Computed values

Task: estimate the HSE06 result for a Si atom (bonded to 1 O at 1.64 Å, 1 N at 1.71 Å and 2 Si at 2.29 to 2.34 Å; bonded to the added N; 2.5 Å into the Si from the interface) at a regular Si-Si bond with added NH (charge 0; 1.2 Å into the Si from the interface) in a stack of SiO2 on (001) silicon (model 3) (remark: one small model of the interface).
Answer: intrinsic-atomic-orbital (IAO) charge of Si (ground state) 0.94 e